r²SCAN+rVV10 predicts that an unsupported (011) nanosheet comprising 8 cationic layers of orthorhombic Pca21-ZrO<sub>2</sub> (polar axis c, with 4 H2O taken up on each face and 1 × (H⁺ taken off on the positive face and H⁺ added on the negative face) per 38 Å² cell) (remark: not checked against measurements; some molecules are loosely bound and turn easily; sensitive to the arrangement of H; the k-mesh can miss a band edge) has an ionisation energy (polarization's positive face) of 7.02 eV, an ionisation energy (polarization's negative face) of 6.09 eV, an electron affinity (polarization's positive face) of 2.61 eV, an electron affinity (polarization's negative face) of 1.67 eV and a theoretical band gap (counting any surface states) of 4.41 eV.
HSE06 on r²SCAN+rVV10 geometries gives a free-standing (001) slab of monoclinic (P21/c) Hf<sub>0.5</sub>Zr<sub>0.5</sub>O<sub>2</sub> with 6 cation layers (Hf and Zr in alternate planes, with 1 × (3 O replaced by 2 N) on each face per 27 Å² cell) (remark: this method missed its lab check; the k-mesh can miss a band edge) an ionisation energy (from the bulk band edge, face with the higher vacuum level) of 8.77 eV and an ionisation energy (from the bulk band edge, face with the lower vacuum level) of 8.66 eV.
one-shot HSE06 on r²SCAN+rVV10 orbitals and geometries predicts that a free-standing (001) slab of monoclinic (P21/c) HfO<sub>2</sub> with 6 cation layers (with 1 H2O taken up on each face per 26 Å² cell) (remark: this method missed its lab check; sensitive to the arrangement of H; the k-mesh can miss a band edge) has an ionisation energy (from the bulk band edge, mean of both faces) of 7.85 eV.